Calculated properties

Ca5Ag5Zn2 intermetallic in C2/m was studied in r2SCAN meta-GGA, where its electrons per atom (filled shells, Ag 4d) equals 9.9, its band centre from the Fermi level (filled shells, Ag 4d) equals -5.10 eV, its electrons per atom (filled shells, Zn 3d) equals 10 and its band centre from the Fermi level (filled shells, Zn 3d) equals -7.64 eV.
Within r2SCAN+rVV10, Rb4MgBr6 (rubidium magnesium bromide) in R-3c is found to have an electrons per atom (filled shells, Rb 4p) of 6.0, a band centre from the valence band top (filled shells, Rb 4p) of -8.95 eV, an electrons per atom (filled shells, Br 4p) of 5.8 and a band centre from the valence band top (filled shells, Br 4p) of -0.84 eV.